{"formula": "Fe3Sn intermetallic", "sg": "I4/mmm", "xc": "r2SCAN", "colour CIELAB (L*)": 75, "colour CIELAB (a*)": 4, "colour CIELAB (b*)": -2, "colour CIELAB (C*)": 5}
{"formula": "magnesium titanium aluminum nitride (MgTi4AlN2)", "sg": "P-6m2", "xc": "r2SCAN", "colour CIELAB (L*)": 75, "colour CIELAB (a*)": -1, "colour CIELAB (b*)": 1, "colour CIELAB (C*)": 1}
{"formula": "lanthanum rhodium carbide (LaRhC2)", "sg": "Amm2", "xc": "r2SCAN", "colour CIELAB (L*)": 73, "colour CIELAB (a*)": -1, "colour CIELAB (b*)": 6, "colour CIELAB (C*)": 6}
{"formula": "barium palladium phosphide (BaPd3P2)", "sg": "C2/m", "xc": "r2SCAN", "colour CIELAB (L*)": 75, "colour CIELAB (a*)": 1, "colour CIELAB (b*)": 13, "colour CIELAB (C*)": 13}
{"formula": "Ni4Zn3Ga", "sg": "Pmma", "xc": "r2SCAN", "colour CIELAB (L*)": 79, "colour CIELAB (a*)": 1, "colour CIELAB (b*)": 11, "colour CIELAB (C*)": 11}
{"formula": "Y2NiRu intermetallic", "sg": "Amm2", "xc": "r2SCAN", "colour CIELAB (L*)": 80, "colour CIELAB (a*)": -1, "colour CIELAB (b*)": 1, "colour CIELAB (C*)": 2}
{"formula": "Ta2Ir2In intermetallic", "sg": "P4/mbm", "xc": "r2SCAN", "colour CIELAB (L*)": 79, "colour CIELAB (a*)": 0.00, "colour CIELAB (b*)": -1, "colour CIELAB (C*)": 1}
{"formula": "Mg5Rh intermetallic", "sg": "C2/m", "xc": "r2SCAN", "colour CIELAB (L*)": 85, "colour CIELAB (a*)": -1, "colour CIELAB (b*)": -3, "colour CIELAB (C*)": 3}
{"formula": "Y5BS4", "sg": "I4/m", "xc": "r2SCAN", "colour CIELAB (L*)": 60, "colour CIELAB (a*)": 12, "colour CIELAB (b*)": 9, "colour CIELAB (C*)": 15}
{"formula": "YAgAu2 intermetallic", "sg": "Fm-3m", "xc": "r2SCAN", "colour CIELAB (L*)": 90, "colour CIELAB (a*)": -5, "colour CIELAB (b*)": 20, "colour CIELAB (C*)": 20}
{"formula": "Pt2Cu2Au3 intermetallic", "sg": "P-1", "xc": "r2SCAN", "colour CIELAB (L*)": 82, "colour CIELAB (a*)": 1, "colour CIELAB (b*)": 4, "colour CIELAB (C*)": 4}
{"formula": "Ta3Al2", "sg": "P4132", "xc": "r2SCAN", "colour CIELAB (L*)": 80, "colour CIELAB (a*)": 0.00, "colour CIELAB (b*)": 2, "colour CIELAB (C*)": 2}
{"formula": "hafnium oxide (Hf6O)", "sg": "R-3", "xc": "r2SCAN", "colour CIELAB (L*)": 77, "colour CIELAB (a*)": 2, "colour CIELAB (b*)": 1, "colour CIELAB (C*)": 2}
{"formula": "CaMgIrGe2", "sg": "I-4m2", "xc": "r2SCAN", "colour CIELAB (L*)": 72, "colour CIELAB (a*)": -2, "colour CIELAB (b*)": 2, "colour CIELAB (C*)": 3}
{"formula": "Pt2MnAl intermetallic", "sg": "P4/mmm", "xc": "r2SCAN", "colour CIELAB (L*)": 73, "colour CIELAB (a*)": 7, "colour CIELAB (b*)": 2, "colour CIELAB (C*)": 7}
{"formula": "YScCTe", "sg": "P-6m2", "xc": "r2SCAN", "colour CIELAB (L*)": 68, "colour CIELAB (a*)": -3, "colour CIELAB (b*)": 13, "colour CIELAB (C*)": 13}
{"formula": "PdAu2 intermetallic", "sg": "I4/mmm", "xc": "r2SCAN", "colour CIELAB (L*)": 81, "colour CIELAB (a*)": 1, "colour CIELAB (b*)": 4, "colour CIELAB (C*)": 4}
{"formula": "lanthanum yttrium sulfide (LaYS2)", "sg": "P4/mmm", "xc": "r2SCAN", "colour CIELAB (L*)": 76, "colour CIELAB (a*)": 12, "colour CIELAB (b*)": 29, "colour CIELAB (C*)": 31}
{"formula": "strontium iron scandium oxide (Sr3Fe2ScO9)", "sg": "P-3m1", "xc": "r²SCAN+U", "colour CIELAB (L*)": 51, "colour CIELAB (a*)": 6, "colour CIELAB (b*)": -10, "colour CIELAB (C*)": 12}
{"formula": "Mg6PdZn intermetallic", "sg": "I4/mmm", "xc": "r2SCAN", "colour CIELAB (L*)": 92, "colour CIELAB (a*)": 0.00, "colour CIELAB (b*)": -1, "colour CIELAB (C*)": 1}
{"formula": "RhGeS3", "sg": "P2_1/m", "xc": "r²SCAN+rVV10", "colour CIELAB (L*)": 71, "colour CIELAB (a*)": 5, "colour CIELAB (b*)": 0.00, "colour CIELAB (C*)": 5}
{"formula": "Ru2PdGa3 intermetallic", "sg": "Cmmm", "xc": "r2SCAN", "colour CIELAB (L*)": 76, "colour CIELAB (a*)": 1, "colour CIELAB (b*)": 2, "colour CIELAB (C*)": 2}
{"formula": "LaHfRh intermetallic", "sg": "P4/nmm", "xc": "r2SCAN", "colour CIELAB (L*)": 75, "colour CIELAB (a*)": 3, "colour CIELAB (b*)": -2, "colour CIELAB (C*)": 4}
{"formula": "Ba2Au2Zn15", "sg": "R-3m", "xc": "r2SCAN", "colour CIELAB (L*)": 87, "colour CIELAB (a*)": -1, "colour CIELAB (b*)": 0.00, "colour CIELAB (C*)": 1}
{"formula": "MnCo2", "sg": "Cmcm", "xc": "r2SCAN", "colour CIELAB (L*)": 78, "colour CIELAB (a*)": 0.00, "colour CIELAB (b*)": 2, "colour CIELAB (C*)": 2}
{"formula": "scandium palladium antimonide (ScPdSb)", "sg": "P6_3mc", "xc": "r2SCAN", "colour CIELAB (L*)": 74, "colour CIELAB (a*)": 0.00, "colour CIELAB (b*)": -4, "colour CIELAB (C*)": 4}
{"formula": "TaV2Al intermetallic", "sg": "P4/mmm", "xc": "r2SCAN", "colour CIELAB (L*)": 78, "colour CIELAB (a*)": -2, "colour CIELAB (b*)": 4, "colour CIELAB (C*)": 5}
{"formula": "Pd2Sn intermetallic", "sg": "P6_3/mmc", "xc": "r2SCAN", "colour CIELAB (L*)": 76, "colour CIELAB (a*)": 5, "colour CIELAB (b*)": 5, "colour CIELAB (C*)": 7}
{"formula": "bismuth sulfide (Bi8S3)", "sg": "R-3m", "xc": "r²SCAN+rVV10", "colour CIELAB (L*)": 79, "colour CIELAB (a*)": 0.00, "colour CIELAB (b*)": -6, "colour CIELAB (C*)": 6}
{"formula": "cobalt tantalum telluride (Co2TaTe6)", "sg": "C2/m", "xc": "r²SCAN+rVV10", "colour CIELAB (L*)": 73, "colour CIELAB (a*)": 1, "colour CIELAB (b*)": 3, "colour CIELAB (C*)": 3}
{"formula": "MoZn6 intermetallic", "sg": "Fm-3m", "xc": "r2SCAN", "colour CIELAB (L*)": 71, "colour CIELAB (a*)": 0.00, "colour CIELAB (b*)": 0.00, "colour CIELAB (C*)": 0.00}
{"formula": "silver gold gallium antimonide (AgAu7Ga2Sb2)", "sg": "I4/mmm", "xc": "r2SCAN", "colour CIELAB (L*)": 91, "colour CIELAB (a*)": -2, "colour CIELAB (b*)": 6, "colour CIELAB (C*)": 7}